{"formula": "amorphous SiO₂ surface with an OH density of 4.1 nm⁻²", "case": "TiCl4 adsorbed on a full inhibitor layer of acetic acid (bound by AcOH + OH* → C2H3O2* + H2O; 3.4 per nm²), 1.45 nm² supercell", "xc": "HSE06-D3(BJ)//r2SCAN+rVV10", "remark": "not checked against measurements; one patch of a glass that a learned potential made; the slab has a lower form", "adsorption energy of the intact molecule, negative when bound [eV]": -0.87}
{"formula": "O at an interstitial site in amorphous InGaZnO₄ formed by cooling at 270 K/ps", "case": "at a site where it rests at charge 0 as a peroxide ion, with O bonded to Ga at 2.10 Å, In at 2.19 Å, Ga at 2.28 Å, and O bonded to In at 2.22 Å, In at 2.24 Å, Fermi level at the conduction band minimum, against ½O2", "xc": "r2SCAN", "remark": "a learned potential made the glass; not checked against measurements, and a related check on crystals missed; a single hole may be bound too weakly; one site in one model; includes a lasting rearrangement of the glass", "charged-state formation energy (q = -1) [eV]": -0.29}